Computed values

We ran r2SCAN meta-GGA on PtCuCaSi₂ [No. 119] (+1.2% (001) biaxial strain) and found that its strain perpendicular to the (001) plane is -1.075 %.
We ran DFT-LDA on V₂S₃ [No. 167] and found that its density of electronic states g(E) within roughly 0.2 eV on either side of the Fermi level is 0.632 states/eV per atom.
We ran PET-OMAD-S (machine-learned potential) on Mg₅Ba₃Ge₄ [No. 215] (remark: doubtful: the cell and its end members may not have kept one structure) and found that its mixing energy relative to Mg₂Ge and Ba₂Ge in the Fm-3m structure is 77.99 meV atom⁻¹.
We ran AM05 on SnIn₄ [No. 12] (-1.5% (001) biaxial strain) and found that its mean atomic volume is 25.4 Å³/atom.
We ran DFT (PBEsol) on Co₂RuNb [No. 123] (in the unit cell of VRuCo₂) and found that its net spin moment is 0.00 μB/atom.
We ran DFT (PBEsol) on PbHfGe₂O₈ [No. 65] and found that its computed lowest direct bandgap is 0.818 eV.
We ran r2SCAN meta-GGA on AlNbO4 [I-4m2] (remark: doubtful) and found that its CBM effective mass is 0.57 m_0.
When Zr₂Hf₄Mg₃ [No. 2] is calculated with PET-OMAD-S (machine-learned potential), the shear modulus (VRH average) is 30.44 GPa, the modulus of elasticity (Hill average) is 79.17 GPa, the highest phonon frequency at q = 0 for the cell used in the calculation is 223.1 cm^-1, the mixing energy relative to MgZr₂ and MgHf₂ in the R-3m structure is -1.161 meV atom⁻¹, the Poisson's ratio ν_H in the Hill approximation is 0.300 and the longitudinal sound speed in the polycrystalline material is 3.639 km s⁻¹.
We ran BLYP on ZnCoSr₂O₂Se₂ [No. 156] (-1.5% [11-20] uniaxial strain, lateral dimensions fixed) (remark: not the ground state) and found that its maximum local spin moment is 2.426 Bohr magnetons.
We ran HSE06 hybrid DFT on chalcostibite CuSbS₂ [No. 62] (remark: doubtful: it includes the strain energy of another functional's geometry) and found that its formation energy from the elements is -0.31 eV/atom. When it is measured, the formation enthalpy is -119 kJ/mol (298 K, EMF).
We ran r2SCAN meta-GGA on Al₂Ga₂N₃As [No. 156] (at p = 10 GPa) and found that its mean atomic volume is 12.4 Å³/atom.
We ran HSE06 hybrid DFT on In₄Sc₃Y [No. 139] and found that its computed bandgap energy is 0.00 eV.
We ran Stillinger-Weber (force field) on Hg₇S₆Se [No. 160] (remark: without LO-TO splitting) and found that its highest-frequency Γ mode without LO–TO splitting is 347 cm^-1.
When chalcopyrite GaCuSe₂ [No. 122] (+1.5% (110) biaxial strain) is calculated with HSE06 hybrid DFT, the computed lowest direct bandgap is 1.294 eV, the E_strained − E_unstrained is 3.855 meV atom⁻¹ and the mean in-plane stress σ_∥ (positive = tensile) is 1.834 GPa. Measurements on unstrained GaCuSe2 (chalcopyrite, I-42d) find a band gap of 1.67 eV (direct).
We ran evGW@r²SCAN on MgTe [No. 136] and found that its computed bandgap energy is 4.41 eV. Measurements on MgTe (zincblende, F-43m) find a band gap of 3.4 eV (direct, low temperature).
When NaGaP2Se3S3 [P1] is calculated with rVV10, the incompressibility is 26 GPa.